First-principles data

| compound | symmetry | case | method | remark | result |
|---|---|---|---|---|---|
| o-HfO₂ | Pca2₁ | Si_Hf-Oᵢ complex, charge +1, spin 1/2, about C1 symmetry, nucleus: Hf with 8 O at 2.03 to 2.87 Å, 2.87 Å from the atom with the most spin | r2SCAN on HSE06 geometries | the electron may be partly the host's own; the isotropic part lacks core polarization | ¹⁷⁷Hf Fermi contact hyperfine interaction -2.04 MHz; dipolar ¹⁷⁷Hf hyperfine coupling constant T (A∥ = a_iso + 2T) 0.95 MHz |
| tetragonal GeO₂ | - | Cd_Ge, net magnetization 1 μB (q = -1), 0 μB (q = -2) | r²SCAN | from an extrapolated curve; such barriers missed their lab check, and real ones can be far lower | ΔE_b for hole capture, q = -2 (classical, from potential energy curves along the configuration coordinate) 0.03 eV |
| single Fe adatom on Si(100)-(2×1):H (1 H per Si dimer atom) | - | - | rev-vdW-DF2 | the same calculation in r2SCAN+rVV10 missed its lab check on metal adatoms; the adatom is metastable, as it's lower once it enters or rearranges the surface; it lies within the top layers, so is no ordinary adatom | adsorption energy relative to the free atom (negative = bound) -3.130 eV |
| the reaction Si3H8* → SiH3SiH2SiH2* + H* on Si-terminated TaSi2(10-12) precovered with 9.2 Cl per nm² | - | 1.53 nm² cell | rev-vdW-DF2 | this method missed its lab check on clean surfaces' barriers; the layer has a lower arrangement that the search missed; the surface itself rearranges; the layer rearranges into a higher form than its reference, and a lower one may exist; may include a further rebuilding of the surface; the layer is metastable; getting through the layer probably has a higher barrier | transition-state energy relative to the gas-phase reactant 0.53 eV |
| gas-phase ligand exchange Cu(dmap)2 + Al(CH3)2Cl → Cu(dmap)Cl + Al(dmap)(CH3)2 | - | dmap: 1-dimethylamino-2-propoxide | PBE0-D3(BJ)//ωB97X-D3(BJ) | not checked against measurements; the saddle lies below the separated products | activation enthalpy at 298 K relative to the separated reactants on the doublet surface -96.2 kJ mol⁻¹ |
| a Si dangling bond (backed by three C) near the interface of SiO2 on 4H-SiC(11-20) | - | 0.8 Å into the 4H-SiC from interface 1, total charge +1, reaction: Si-H + H on an anion → bare Si + H2 | r²SCAN | one path at one site in one model; the H2 is bound to the site; only H's modes are counted; the same calculation in HSE06 missed its lab check | forward-barrier shift from zero-point motion with hydrogen -0.159 eV; forward-barrier shift from zero-point motion with deuterium -0.112 eV; zero-point shift of the backward barrier, protium -0.010 eV; ZPE correction to the reverse activation energy (D) -0.007 eV; ΔZPE of reaction for H -0.149 eV; zero-point energy contribution to ΔE of reaction, with deuterium -0.105 eV |
| V_O defect in amorphous In-Ga-Zn oxide, In/Ga/Zn = 1/1/2 | - | simulation cell of 162 atoms, sample ID 4 | HISS + transition-state theory with r2SCAN prefactors | a learned potential made the glass; not checked against measurements; corrected for the glass's own relaxation | Arrhenius E_a of defect diffusivity D, charge +2, 100–400 °C 1.17 eV; log10 of the Arrhenius prefactor of the diffusivity in cm²/s for charge +2 between 100 and 400 °C -2.2 |
| oxygen vacancy near the interface of silicon (001) with HfSiO₄ | - | 0.9 Å into the amorphous HfSiO4 from interface 1, the upper (001) face of Si against HfSiO4, total charge +1, reaction: among the atoms of Si-H-Si, a step that breaks Si-H and forms Si-Si, O-Hf and O-H | r²SCAN | one path at one site in one model; a more direct path may be much lower; not checked against measurements | energy barrier from the initial state to the transition state 1.36 eV; reverse energy barrier 1.47 eV |